Computed values

ordered ScIn0.5Al0.5O3 (space group R3), R3 ordered phase, 54% dissimilar pairs | DFT-PBE | lattice constant a 5.268 Å | lattice constant c 14.17 Å | density 4.794 g/cm³ | mean distance to the nearest neighbour 1.996 Å